reduced-density amorphous InGaZnO₄ (ρ = 5.24 g cm⁻³), O atom (neighbours Ga at 1.85 Å (which has 4 O), Zn at 2.10 Å (4 O), In at 2.22 Å (5 O), In at 2.25 Å (5 O)), pristine structure from quench run 7 by r²SCAN ΔSCF (remark: not checked against measurements; a learned potential made the glass) -> O 1s core-level shift (CLS) from the mean O binding energy in the pristine film -0.06 eV